Calculated properties

- the reaction Ta(NH)F2* + H* → Ta(NH)F* + HF* on N-terminated ε-TaN(10-11): rev-vdW-DF2 (remark: this method missed its lab check; freeing the products takes more than this barrier; only an estimate, as no saddle converged; a reactant or product has no intact minimum) activation energy relative to the separately adsorbed reactants 2.89 eV
- amorphous In-Ga-Zn oxide (In:Ga:Zn = 3:1:1), In atom (bonded to 5 O; to 6 O without the defect; 1.69 Å from the defect) at an O vacancy (charge 0; the missing O was bonded to 2 In and 1 Zn; nearest metals In at 1.7 Å, Zn at 1.8 Å, In at 1.9 Å, In at 3.3 Å and Zn at 3.3 Å): HSE06 on r²SCAN geometries (remark: such values missed their lab check, which had only other elements; a learned potential made the glass; it may ionize in a larger cell; includes a lasting rearrangement of the glass) quadrupole coupling constant C_Q of ¹¹⁵In 254 MHz
- O vacancy near the nitrided SiO2/4H-SiC interface (polar faces), 5.4 Å into the amorphous SiO2 from interface 2, the C face, (000-1), of 4H-SiC against nitrided SiO2, at a site bonded to 2 Si, Fermi level at the VBM of 4H-SiC, against O2 molecules: HSE06 (remark: one site in one model; not checked against measurements) formation energy, charge state 0 5.81 eV
- β-Si3N4, oxygen–carbon defect pair (O_i–C_N), charge +2, C1 symmetry, local vibrational mode: the highest of 2, shared by the defect's O and C: r²SCAN Δω_harm (¹²C→¹³C at defect C) -29.7 cm-1, ν_harm(¹⁸O) − ν_harm(¹⁶O) for isotopic substitution of the defect O -17.1 cm-1
- clean AlN (10-10), reaction Ga(CH3)3(g) → Ga(CH3)2* + CH3* (dissociative adsorption; Ga(CH3)2 goes to the N atom and CH3 to the Al atom) at two bonded surface atoms (bare Al and bare N), 1.23 nm² supercell: RPBE//r²SCAN+rVV10 (remark: not checked against measurements) ΔE_rxn from the separated reactants to the product -1.20 eV
- otherwise H-covered 4H-SiC(000-1) with bilayer steps, band of the C-H stretch of CH bonded to three Si (one mode per cell) at the reacting site after the step SiH4(g) → SiH3* + H* (at an atom of a step's edge and the lower terrace's nearest (bare Si and bare C); with very narrow terraces), 2.6 nm² cell: r²SCAN+rVV10 (remark: the product may have lower forms) ⟨d⟩ of the stretching bonds 1.100 Å, longitudinal interatomic force constant (Cartesian IFC) of the bond 29.2 eV/Å²
- hydroxylated (101) surface of α-cristobalite SiO2 with 4.9 single silanol groups nm⁻², etch step (*O)2SiF2 + CF2(g) → (*O)SiF2-CF2-*O (CF2 inserting into the Si-O back bond; once the site has reacted with 1 HF), 1.63 nm² supercell: r²SCAN+rVV10 (remark: this method missed its lab check on barriers) reaction barrier with respect to the adsorbed reactant 0.58 eV, E_TS − E_separated reactants 0.16 eV, reverse barrier 1.20 eV
- divacancy on the sulfur sublattice within a single atomic plane of free-standing puckered SnS (monolayer): r²SCAN+rVV10 (remark: the same atoms are lower as another defect; one charge is never the lowest in HSE06 (negative U); such values missed their lab check) E(+1/0) - E_VBM 0.51 eV, E_CBM - E(+1/0) 1.35 eV, (+1/0) charge transition level relative to the vacuum level -4.44 eV
- Ta3N5 (Cmcm), Zn on Ta's site, on the 8f site with 6 N neighbours at a mean 2.09 Å: DD-RSH-CAM (remark: this charge state isn't settled) minimum Zn–N interatomic distance in charge state +1 1.97 Å, zinc displacement from the lattice site in the +1 charge state 0.26 Å, minimum Zn–N interatomic distance in charge state 0 1.98 Å, zinc displacement from the lattice site in the 0 charge state 0.23 Å, minimum Zn–N interatomic distance in charge state -3 1.98 Å, zinc displacement from the lattice site in the -3 charge state 0.10 Å
- α-As2Se3, silicon on the arsenic site (Si_As), Wyckoff position 4e, coordinated by 3 Se at 2.42 Å on average: G0W0@r²SCAN + r²SCAN+rVV10 relaxation energies (remark: a charge may not be stable; not converged with the cell's size; not checked against measurements) E(+1/0) - E_VBM 1.33 eV, E(0/−1) - E_VBM 1.25 eV
- Pca2₁ ZrO2 with 6.25% Sc on cation sites and 3.12% F on anion sites, no applied stress, one quasirandom Zr30Sc2O62F2 supercell, single-domain homogeneous reversal, Pbcm-mediated, O crossing from one side of the cation planes to the other: r²SCAN+rVV10 (remark: this method missed its lab check; real films switch at far lower fields) ideal coercive field from the steepest point of the switching energy profile, forward 13.3 MV/cm, theoretical intrinsic coercivity from the steepest slope of the polarization-reversal path, backward 13.3 MV/cm
- wurtzite-structure (B4) CoO(0001) with 5.7 bridging OH per nm², standing in for the native oxide of cobalt, tricarbonyl(trimethylenemethane)ruthenium adsorbed on a full inhibitor layer of acetic acid (bound by AcOH + OH* → C2H3O2* + H2O; 5.7 per nm²), 1.40 nm² surface unit cell, gas-phase pressure of 10 Pa: transition-state theory on rev-vdW-DF2//r²SCAN+rVV10 (remark: not checked against measurements; this method nearly closes the oxide's gap; with estimated vibrations) log10 of the equilibrium fractional coverage by the intact molecule at 250 °C, ignoring reactions -11.0
- β-Ga2O3 (C2/m) with substitutional S_O at a concentration of 3.2×10²¹ cm⁻³ (5.56% of O sites), periodic array of neutral dopants, site beside 3 Ga (1 of them tetrahedral), at the undoped r2SCAN lattice, no spin-orbit coupling: TASK on r²SCAN geometries (remark: not checked against measurements) conduction electron group velocity as a fraction of the undoped band's at the filling level for one electron per dopant atom, corrected for folding by the dopant superlattice 0.98, spectral weight retained by the unfolded CB at the energy that one electron per dopant would fill it to 91 %, S contribution to the conduction band at the energy reached by filling it with one electron per dopant 3.0 %, wavefunction weight of the undoped conduction band on the replaced atom, at the nominal Fermi level for one electron per impurity atom 3.0 %
- rock-salt ZrC (Fm-3m), DFT-r2SCAN optimised crystal structure: PBEsol average carrier speed at the Fermi level 6.39 ×10⁵ m/s
- amorphous WO3 with 4.1 OH per nm² (a model of tungsten's native oxide), acetylacetone (enol) adsorbed, 1.46 nm² cell, gas at 10 Pa: transition-state theory on optB88-vdW//r²SCAN+rVV10 (remark: not checked against measurements; one patch of a glass that a learned potential made) log10 of the equilibrium fractional coverage by the intact molecule at 250 °C, ignoring reactions -4.4
- the gas-phase dissociation B(vinyl)Cl2 → BCl2 + C2H3: ωB97M-V//ωB97X-D3(BJ) (remark: not checked against measurements) 0 K bond dissociation energy 5.06 eV
- gaseous FeCl(CO)2, name: dicarbonylchloroiron: r²SCAN-D4//ωB97X-D3(BJ) (remark: a ground state's spin is unsure) E_el(doublet) − E_el(quartet) -0.06 eV
- C2H2(ads) → 2 CH(ads) on IrSi(011) (Si termination, cell axes b < a < c): harmonic transition-state theory on r²SCAN+rVV10//rev-vdW-DF2 (remark: the same calculation in rev-vdW-DF2 missed its lab check on barriers; a much lower path may exist) log10(k_f/s⁻¹) at 200 °C -11.4, log10(k_f/s⁻¹) at 300 °C -7.0, log10(k_f/s⁻¹) at 400 °C -4.0, log10 of the backward rate constant in site⁻¹ s⁻¹ at 300 °C and unit coverages 5.7, log10 of the reactive sticking coefficient at 300 °C -2.3
- gaseous thd, name: the neutral radical of the 2,2,6,6-tetramethyl-3,5-heptanedionato ligand: binary-encounter-Bethe (BEB) theory on Hartree-Fock orbitals with an ωB97M-V threshold (remark: not checked against measurements) k_iz (Maxwellian, T_e = 2 eV) 2.8e-16 m³/s, k_iz (Maxwellian, T_e = 3 eV) 3e-15 m³/s, k_iz (Maxwellian, T_e = 5 eV) 2.5e-14 m³/s, k_iz (Maxwellian, T_e = 10 eV) 1.6e-13 m³/s
- O_ads on free-standing monolayer puckered GeSe: dielectric-dependent range-separated hybrid r²SCAN (remark: the same atoms are lower as another defect; no stable state was found at the charge between them; an unsure charge correction; a charge is only barely stable; such values missed their lab check) E(+2/0) - E_VBM 0.03 eV, E_CBM - E(+2/0) 2.63 eV, (+2/0) charge transition level relative to the vacuum level -5.49 eV
- ordered Hf0.5Zr0.5O2 (Pc), oxygen monovacancy (V_O), O site, CN = 2 Hf + 2 Zr, ⟨d⟩ = 2.19 Å, M = 0 μB (q = 0) and 1 μB (q = -1), metastable geometry for q = 0: HISS (remark: the host also self-traps holes; such values missed their lab check) E_em^vert (h⁺ capture, initial q = -1) 4.88 eV
- hydrogen outdiffusion at the silicon-terminated (111) surface of C54 TiSi2, axes a < b < c, 1.5 H atoms/nm², from its most stable site 2.15 to 4.3 Å deep to that up to 2.15 Å deep: rev-vdW-DF2 (remark: not checked against measurements; the clean surface is partly reconstructed) overall electronic energy barrier (w/o ZPVE) 0.40 eV, zero-point vibrational energy (ZPVE) correction to the barrier height -0.06 eV, attempt frequency at 300 °C 1.3e+13 s⁻¹
- rutile GeO2 (P42/mnm), carbon on the germanium site (C_Ge): HSE06 no-phonon line energy for electron trapping by the defect in charge state +1 3.08 eV, relaxation energy for electron capture in charge state +1 1.29 eV, mean phonon energy ħω for electron capture at q = +1 74 meV, lower bound to the Huang-Rhys S factor for electron capture at a centre in charge state +1 17.4, classical CC-diagram barrier to nonradiative electron trapping by a defect of charge +1 0.62 eV, emission maximum assuming radiative electron capture by a center of charge +1 1.79 eV
- bare Si(001)-2×1, band of the antisymmetric Si-H stretch of SiH2 bonded to Ge and Si (mixed with the Si-H stretch of SiH2 bonded to Si; one mode per cell) at the reacting site after the step Si2H6(g) → Si2H5* + H* (at the two atoms of one dimer (bare Si and bare Ge)), 2.4 nm² surface cell: PBEsol (remark: not checked against measurements; the product may have lower forms) IR band intensity per simulation cell (electric field along the surface normal) 19 km/mol